Ni2ZnNaO4 (space group C2/m, monoclinic), compare: mixture
functional: DFT-PBEsol
GGA-PBEsol atomic volume: 9.39 Å3/atom
E_f (PBEsol): -1.065 eV/atom
highest PBEsol on-site magnetic moment: 1.30 Bohr magnetons